Computed values

According to the study of a defect in HSE06 (with r²SCAN+rVV10's lattice and size correction), hydrogen at an interstitial site in Ag3TaTe4 (silver tantalum telluride) (P-43m) has a HSE06 donor charge transition level below the conduction band minimum of 1.37 eV, a defect acceptor ionization energy EA − EV calculated with HSE06 of 0.68 eV, an ionisation energy of the defect's deepest level with respect to the nearer band edge (HSE06) of 0.68 eV and a HSE06 formation energy of H_i⁺ at the VBM (H2 gas reference) of 1.57 eV.
At the r²SCAN+rVV10 level, Ge3SeS2 (C2/m) shows a net magnetic moment μ of 0.00 μ_B/atom.
At the DFT (r2SCAN) level, Ta3Au2N2 (tantalum gold nitride) (P63/mmc) shows an E_form of -0.67 eV/atom.
According to r²SCAN+rVV10, Tl2UO4 (Cmce) has a net magnetic moment μ of 0.00 μ_B/atom.
At the the study of doping limits (r²SCAN, against HSE06's band edges) level, Ba3AgTeO6Cl (P21/m) shows a VBM-referenced Fermi energy at the hole-doping limit of 0.50 eV.
At the r²SCAN+rVV10 level, Cs2InGaF6 (cesium indium gallium fluoride) (R3) shows an E_form of -2.81 eV/atom.
At the r²SCAN+rVV10 level, CsGa3Te4 (cesium gallium telluride) (Pbam) shows an incompressibility of 20 GPa.
According to DFT (r2SCAN), YbIr3Ge2 (ytterbium iridium germanide) (Imma) has a net magnetic moment μ of 0.00 μ_B/atom.
According to DFT (r2SCAN), the (4 0 1) facet of Ca5Mg4N6 (calcium magnesium nitride) (C2/m) has an ionization energy of 2.46 eV.
According to DFT (r2SCAN), NaScS2 (sodium scandium sulfide) (R-3m) has a net magnetic moment μ of 0.00 μ_B/atom.
At the r²SCAN+rVV10 level, Sr3Sn4Se (strontium tin selenide) (I4/mcm) shows a crystal density of 5.61 g/cm3, an E_compound − E_competing phases of -3 meV atom⁻¹, a cohesive energy of 3.87 eV/atom and a density of states at the Fermi energy of 0.07 per eV per atom.
According to DFT (r2SCAN), Cs2InGaSe4 (cesium indium gallium selenide) (C2) has a crystal density of 4.32 g/cm3, an E_compound − E_competing phases of 34 meV atom⁻¹ and a cohesive energy of 3.23 eV/atom.
At the DFT (r2SCAN) level, the (2 0 -3) facet of La4Cu2Te3 (lanthanum copper telluride) (C2/m) shows a workfunction of 2.88 eV.
According to DFT (r2SCAN), the (0 0 1) facet of Y3GaS2 (yttrium gallium sulfide) (Immm) has a surface energy per unit area of 0.79 J/m².
At the DFT (r2SCAN) level, intermetallic LiScPt2 (Fm-3m) shows an E_form of -1.02 eV/atom.
At the DFT (r2SCAN) level, Mn5Ge4O18 (C2/m) shows a shear modulus of 120 GPa and a modulus of elasticity in tension of 307 GPa.
According to DFT (r2SCAN), intermetallic Co2Ni5In (I4/mmm) has a volume of 11.7 Å^3/atom.
According to DFT (r2SCAN), intermetallic Sc4CuAu3 (Im-3m) has a net magnetic moment μ of 0.00 μ_B/atom.
According to DFT (r2SCAN), TaSiTe (P4/nmm) has a volume of 21.7 Å^3/atom.
At the DFT-PBEsol level, intermetallic KCo2Al9 (P6/mmm) shows a volume of 17.4 Å^3/atom.
According to DFT (r2SCAN), intermetallic K2MgAu9 (P-6m2) has a net magnetic moment μ of 0.00 μ_B/atom.
At the hybrid DFT (HSE06) level, Ca2MoO4 (calcium molybdenum oxide) (Pbam) shows a calculated direct gap Eg^dir of 1.92 eV, a crystal density of 4.51 g/cm3 and an E_compound − E_competing phases of 35 meV atom⁻¹.
According to r²SCAN+rVV10, the (0001) facet of MgAlB4 (magnesium aluminum boride) (P6/mmm) has a workfunction of 4.11 eV.
At the DFT (r2SCAN) level, the (0 0 1) facet of NaY4GaS4 (sodium yttrium gallium sulfide) (I4/m) (remark: on (001), N next to Y, H to Ga and Y) shows an energy barrier for NH3 dissociation from the molecularly adsorbed state (r²SCAN) of 0.82 eV, a r2SCAN TS energy for NH3 dissociation relative to the gas-phase molecule and clean surface of -0.2 eV and a DFT-r2SCAN energy of side-by-side NH3 dissociation products of -1.18 eV.